ωB97M-V/SMD//B3LYP-D4 with no outer waters gives [WO(C<sub>3</sub>H<sub>2</sub>O<sub>4</sub>)(OH)(H<sub>2</sub>O)<sub>2</sub>] in aqueous solution (distorted octahedral, doublet, ligand bound by 2 carboxyl O; ligand, in any protonation state: malonate) a lowest Wiberg bond order from W to the ligand's carboxyl O of 0.50, a highest Wiberg bond order from W to the ligand's carboxyl O of 0.59, a Wiberg bond order from W to oxo of 1.85, a Wiberg bond order from W to hydroxide of 0.77, a lowest Wiberg bond order from W to water of 0.21 and a highest Wiberg bond order from W to water of 0.37.